Computed values

NH₂/NH-terminated β-Si₃N₄(0001) (6.0 NH₂/nm², 6.0 NH/nm²), etch step (*N)2(*NH)ZrF + HF(g) → (*N)2ZrF2···*NH2 (HF adding across the Zr-N back bond (to *NH); Zr in place of the reacting Si atom; the site also has a dative bond to *NH), simulation box with 1.50 nm² in-plane area by transition-state theory on r2SCAN+rVV10 (remark: this method missed its lab check on barriers) => log base 10 of the number of barrier crossings per second per open site from the gas at 250 °C and 1 Torr 4.3, log base 10 of the number of barrier crossings per second per open site from the gas at 600 °C and 1 Torr 3.9, log10 of the elementary-step rate constant in s⁻¹ from the adsorbed state at T = 25 °C 2.0, log10 of the elementary-step rate constant in s⁻¹ from the adsorbed state at T = 250 °C 6.8, log10 of the elementary-step rate constant in s⁻¹ from the adsorbed state at T = 600 °C 9.5
otherwise H-covered Si(110), reaction Ge2H6(g) → Ge2H5* + H* (dissociative adsorption) at two top atoms that face each other across a trough (bare Si and bare Si), 1.25 nm² cell by transition-state theory on RPBE//r2SCAN+rVV10 (remark: r2SCAN+rVV10 missed its lab check on barriers; a barrierless path may exist) => decadic logarithm of the rate per available site in 1/s, from the gas phase over the barrier, at 1 Torr and 400 °C -1.1, decadic logarithm of the rate per available site in 1/s, from the gas phase over the barrier, at 1 Torr and 600 °C -0.5, decadic logarithm of the rate per available site in 1/s, from the gas phase over the barrier, at 1 Torr and 800 °C -0.1, decadic logarithm of the rate per available site in 1/s, from the gas phase over the barrier, at 1 Torr and 1000 °C 0.3
clean Ge(001)-2×1, reaction B2H6(g) → BH3* + BH3* (dissociative adsorption; the two halves go to neighbouring atoms of two dimers in one row) at whichever two nearby dimer atoms give the lowest path (bare Ge and bare Ge), 2.56 nm² cell by transition-state theory on r2SCAN+rVV10 (remark: this method missed its lab check on barriers) => decadic logarithm of the rate per available site in 1/s, from the gas phase over the barrier, at 1 Torr and 300 °C -1.0, decadic logarithm of the rate per available site in 1/s, from the gas phase over the barrier, at 1 Torr and 400 °C -0.4, decadic logarithm of the rate per available site in 1/s, from the gas phase over the barrier, at 1 Torr and 500 °C 0.1, log₁₀ of the first-order rate constant for crossing the barrier from an intermediate, in s⁻¹, at 300 °C 4.5, log₁₀ of the first-order rate constant for crossing the barrier from an intermediate, in s⁻¹, at 400 °C 6.0, log₁₀ of the first-order rate constant for crossing the barrier from an intermediate, in s⁻¹, at 500 °C 7.0
hydroxylated (101) face of α-cristobalite (SiO₂) bearing 4.9 Q³ silanols per nm², etch step (*O)SnF3 + H2O(g) → *OH + SnF3(OH)(g) (H2O breaking the last Sn-O back bond; once the site has reacted with 2 HF; Sn in place of the reacting Si atom; the site also has a dative bond to *OH), simulation box with 1.63 nm² in-plane area by transition-state theory on RPBE//r2SCAN+rVV10 (remark: r2SCAN+rVV10 missed its lab check on barriers; a higher saddle may lie on the way; other bonds change too; the products lie above the transition state; the saddle may be that of another motion; this method's largest rise lies between other states) => log base 10 of the number of barrier crossings per second per open site from the gas at 250 °C and 1 Torr 3.2, log base 10 of the number of barrier crossings per second per open site from the gas at 600 °C and 1 Torr 3.0, log10 of the elementary-step rate constant in s⁻¹ from the adsorbed state at T = 25 °C 6.1, log10 of the elementary-step rate constant in s⁻¹ from the adsorbed state at T = 250 °C 9.6, log10 of the elementary-step rate constant in s⁻¹ from the adsorbed state at T = 600 °C 11.4
clean (110)-oriented GaAs surface, reaction PH3(g) → PH2* + H* (dissociative adsorption; PH2 goes to the Al atom and H to the As atom) at two bonded surface atoms (bare Al and bare As), slab model with a 1.35 nm² lateral cell by transition-state theory on RPBE//r2SCAN+rVV10 (remark: r2SCAN+rVV10 missed its lab check on barriers) => decadic logarithm of the rate per available site in 1/s, from the gas phase over the barrier, at 1 Torr and 400 °C -4.4, decadic logarithm of the rate per available site in 1/s, from the gas phase over the barrier, at 1 Torr and 550 °C -3.1, decadic logarithm of the rate per available site in 1/s, from the gas phase over the barrier, at 1 Torr and 700 °C -2.1, log10 k_ads→TS (k in s⁻¹) at 400 °C 3.4, log10 k_ads→TS (k in s⁻¹) at 550 °C 5.1, log10 k_ads→TS (k in s⁻¹) at 700 °C 6.3
H/Si₀.₅Ge₀.₅(100)-(2×1) at a coverage of one H on each dimer atom, etch step (*Ge)2(*GeH)SiH + HCl(g) → (*Ge)(*GeH)SiHCl + *GeH (HCl breaking the Si-Ge back bond), fourfold-coordinated Si, initially 1.49 Å from H and 2.38/2.39/2.45 Å from its Ge neighbors, 2.38 Å bond dissociates, 1.22 nm² simulation cell by transition-state theory on HSE06-D3(BJ)//r2SCAN+rVV10 with a ωB97M-V cluster correction (remark: r2SCAN+rVV10 missed its lab check on barriers; a lower path may exist; one random arrangement of the alloy) => log base 10 of the number of barrier crossings per second per open site from the gas at 25 °C and 1 Torr -19.5, log base 10 of the number of barrier crossings per second per open site from the gas at 250 °C and 1 Torr -9.7, log base 10 of the number of barrier crossings per second per open site from the gas at 600 °C and 1 Torr -4.4, log10 of the elementary-step rate constant in s⁻¹ from the adsorbed state at T = 25 °C -13.5, log10 of the elementary-step rate constant in s⁻¹ from the adsorbed state at T = 250 °C -2.5
2×1-reconstructed 3C-SiC(001) surface, otherwise fully H-terminated, reaction H(g) + CH3* → CH4(g) (abstraction by a radical) at a surface Si atom, H on an adjacent Si, 1.52 nm² surface cell by transition-state theory on RPBE//r2SCAN+rVV10 (remark: r2SCAN+rVV10 missed its lab check on barriers; a higher saddle may lie on the way) => decadic logarithm of the rate per available site in 1/s, from the gas phase over the barrier, at 1 Torr and 1100 °C 2.7, decadic logarithm of the rate per available site in 1/s, from the gas phase over the barrier, at 1 Torr and 1350 °C 3.1, decadic logarithm of the rate per available site in 1/s, from the gas phase over the barrier, at 1 Torr and 1600 °C 3.4
otherwise clean GaN(10-10) surface, reaction NH3(g) + Cl* → NH2* + HCl(g) (exchange with a surface group; the molecule's H atom bonds to the surface group's Cl atom, and the rest of the molecule stays on the surface) at a surface Ga atom, H on an adjacent N, 1.32 nm² surface cell by transition-state theory on ωB97M-V//r2SCAN+rVV10 (remark: not checked against measurements; a higher saddle may lie on the way; the barrier may be largely the molecule's release from another site; the products lie above the transition state) => decadic logarithm of the rate per available site in 1/s, from the gas phase over the barrier, at 1 Torr and 700 °C -3.1, decadic logarithm of the rate per available site in 1/s, from the gas phase over the barrier, at 1 Torr and 900 °C -2.1, decadic logarithm of the rate per available site in 1/s, from the gas phase over the barrier, at 1 Torr and 1100 °C -1.3, log10 k_ads→TS (k in s⁻¹) at 700 °C -1.1, log10 k_ads→TS (k in s⁻¹) at 900 °C 1.5, log10 k_ads→TS (k in s⁻¹) at 1100 °C 3.3